Calculated properties

We ran DFT-r2SCAN on tetragonal In₂SbTe (space group P4/mmm, no. 123) and found that its energy width of the hyperbolic regime is 0.00 eV, its chroma C* is 2, its L* value is 83, its a* value is -2, its CIELAB yellow-blue coordinate b* is 0.00 and its minimum plasma frequency over polarization directions is 5.82 eV.
We ran r2SCAN, averaged at 300 K on tetragonal LiMn₂CuAs₂ (space group P4₂/nmc, no. 137) and found that its mean hole effective mass mh* is 0.96 mₑ.
When rhombohedral KVF₆ (potassium hexafluorovanadate(V)) (space group R3̄, no. 148) is calculated with DFT-HSE06, the calculated VBM–CBM gap is 5.0 eV.
When orthorhombic TlOCl (thallium(III) oxychloride) (space group Pmmn, no. 59) is calculated with vdW-DF3-opt2, the total magnetic moment per atom is 0.0 μB per atom.
When CsAcGeSe4 (space group P21) is calculated with DFT-r2SCAN, the calculated VBM–CBM gap is 2.2 eV.
When CsPS2F2 (space group Amm2) is calculated with r2SCAN+rVV10, the mass density is 2.87 g/cm^3, the ΔE vs. competing phases is 16 meV per atom and the crystal binding energy relative to isolated atoms is 3.87 eV/atom.
We ran DFT-PBEsol on CaPd2Sn (space group Fm-3m) and found that its E_f is -0.7 eV/atom.
When tetragonal Pt₄Al₅Si₃ (space group I4̄2m, no. 121) is calculated with DFT-r2SCAN, the E_f is -0.8 eV/atom.
We ran DFT-r2SCAN on hexagonal Na₂MgSn (space group P6₃/mmc, no. 194) and found that its total magnetic moment per atom is 0.0 μB per atom.
When SrPtSn (space group Pnma) is calculated with DFT-r2SCAN, the E_f is -0.9 eV/atom.
When Na3Al2As3 (space group Pmmn) is calculated with the Wannier-Mott model (on r2SCAN's masses and permittivity), the Wannier exciton Bohr radius aX is 17.9 Å and the excitonic binding energy EB from the Mott–Wannier model is 0.055 eV.
When orthorhombic PdSiSe (space group Pca2₁, no. 29) is calculated with DFT-HSE06, the calculated Eg^dir is 0.93 eV.
We ran DFT-PBEsol on ScMo7 (space group Im-3m) and found that its total magnetic moment per atom is 0.0 μB per atom.
When hexagonal Mg₃Al₂B₂ (space group P6̄m2, no. 187) is calculated with DFT-r2SCAN, the mass density is 2.33 g/cm^3, the crystal binding energy relative to isolated atoms is 3.56 eV/atom and the N(EF) is 0.31 per eV per atom.
We ran perturbation theory (r2SCAN) on rhombohedral CaHgO₂ (space group R3̄m, no. 166) (temperature: 300, bands: hse06, carriers: holes, doping: 19) and found that its high-frequency dielectric constant ε∞ used in the AMSET calculation is 3.9.
When trigonal Sb₂Te (space group P3̄m1, no. 164) is calculated with r2SCAN+rVV10, the total magnetic moment per atom is 0.0 μB per atom.
We ran DFT-r2SCAN on tetragonal Li₅Si₃B₅O₁₆ (space group P4̄, no. 81) and found that its mass density is 2.80 g/cm^3, its ΔE vs. competing phases is 28 meV per atom and its crystal binding energy relative to isolated atoms is 6.08 eV/atom.
When cubic WO₃ (tungstic oxide) (space group Fd3̄m, no. 227) is calculated with DFT-HSE06, the calculated Eg^dir is 4.29 eV. As measured, WO3 (P21/c) has a smallest direct gap of 3.5 eV (direct optical gap, photoelectrochemical).
We ran DFT-r2SCAN on monoclinic KBi(CO₃)₂ (space group C2/c, no. 15) and found that its E_f is -1.6 eV/atom.
We ran an independent-particle absorption spectrum (r2SCAN, shifted to G0W0's gap) on triclinic As₈O₁₁ (space group P1, no. 1) and found that its birefringence at 230 nm is 0.728, its real part of the complex refractive index at 230 nm is 1.91 and its calculated absorption onset offset E_onset − Eg is 0.20 eV.
When AuCu3-type YPt₃ is calculated with DFT-PBEsol, the mass density is 16.70 g/cm^3 and the N(EF) is 0.77 per eV per atom.
When monoclinic HfTe₃ (hafnium tritelluride) (space group P2₁/m, no. 11) is calculated with r2SCAN+rVV10, from the optical spectrum, the ωp,intra is 3.61 eV.
We ran DFT-r2SCAN on half-Heusler yttrium platinum antimonide and found that its high-frequency relative permittivity is 17.91, its min. optical phonon freq. (Γ point) is 125 cm^-1 and its maximum vibrational wavenumber is 187 cm^-1.
We ran r2SCAN, from the optical spectrum on orthorhombic MgPtAl₂ (space group Cmcm, no. 63) and found that its ωp,intra is 6.15 eV.
We ran DFT-r2SCAN on Rb3Pd2CuTe2 (space group C2/m) and found that its volume per atom is 30 Å³ per atom.
When InSn2Br5 (space group I4/mcm) is calculated with r2SCAN+rVV10, the energy separation between the highest and second-highest valence bands at the VBM k-point is 0.17 eV, the closest approach in energy of the next band to the lowest conduction band in the vicinity of the CBM is 0.43 eV and the smallest energy separation to the next band among states near the valence band maximum is 0.08 eV.
When InBO3 (space group R32) is calculated with DFT-r2SCAN, the static k value is 9.
We ran r2SCAN+rVV10 on orthorhombic In₃AsSe₂I₂ (space group Imm2, no. 44) and found that its total magnetic moment per atom is 0.0 μB per atom.
When cubic ScFeSb (space group F4̄3m, no. 216) is calculated with r2SCAN, from the Fermi surface, the average plasma frequency ωp is 2.15 eV.
When trigonal Sm₃Ga₅TiO₁₄ (space group P3, no. 143) is calculated with DFT-r2SCAN, the K0 is 144 GPa.
When SrMg2Ge2O7 (space group Cmcm) is calculated with DFT-r2SCAN, the total magnetic moment per atom is 0.0 μB per atom.
We ran DFT-HSE06 on monoclinic CaV₂O₆ (calcium metavanadate) (space group C2/m, no. 12) and found that its calculated Eg^dir is 4.53 eV.